Computed values

Crystal; Case; Functional; Remark; Vacuum level at the polarization's positive face minus that at its negative face [eV]; Change in ionisation energy from the bare film (from the bulk band edge, mean of both faces) [eV]
a free-standing (011) film of 6 cation layers cut from polar orthorhombic (Pca21) HfO2; polar axis c, with 3 H2O taken up on each face and 1 × (H⁺ taken off on the positive face and H⁺ added on the negative face) per 37 Å² cell; HSE06 on r2SCAN+rVV10 geometries; "not checked against measurements; some molecules are loosely bound and turn easily; sensitive to the arrangement of H"; -0.14; -0.04